Calculated properties

Calculations on W diffusion along the Σ3 (111)[1-10] symmetric tilt grain boundary in fcc Ir with RPBE (remark: the same calculation in r2SCAN missed its lab check) yield a diffusion barrier of the W_IrV_Ir pair along [1-10] of 2.76 eV and a diffusion barrier of the W_IrV_Ir pair along [11-2] of 2.76 eV.